DFT results

Calculations on C2Cl4N3P [Cmcm, No. 63] (-1.5% biaxial strain in the (010) plane) with r²SCAN+D3(BJ) yield an elastic strain energy of 0.589 meV per atom and a mean in-plane normal stress in the tension-positive convention of -0.355 GPa.